DFT results

SnSe, sheet | HSE06 | calculated direct band gap: 1.732 eV
ordered W0.25Mo0.75S2 in Pmm2 | HSE06@PBE | calculated direct band gap: 2.010 eV
ordered AlP0.25As0.25Sb0.5 in P3m1 | rSCAN | calculated direct band gap: 0.762 eV
Ba3ZrHf2O9 in Cmmm | HSE06 | calculated direct band gap: 5.140 eV
wurtzite BeTe | GGA-PBEsol | calculated direct band gap: 2.751 eV; vs expt.: BeTe (F-43m): smallest direct gap 4.2 eV
Y2InGaO6 in P-6m2, at 4 GPa | GGA-PBE | calculated direct band gap: 2.628 eV
ordered SnS1.5Se0.5 in P3m1, (0001) plane strained biaxially by -1.2% | PBE+D3(BJ) | calculated direct band gap: 1.036 eV
SnGe2Te3 in P-3m1 | PW91 (remark: doubtful: the gap is so narrow that the bands may be crossed or inverted) | calculated direct band gap: 0.108 eV